Computed values

| crystal | space group | theory | mixing energy relative to K2SiP2 and K2SiAs2 in the Ibam structure [meV/atom] |
|---|---|---|---|
| ordered K2SiAs0.5P1.5 | Cm, #8 | vdW-DF3-opt1 | 1.534 |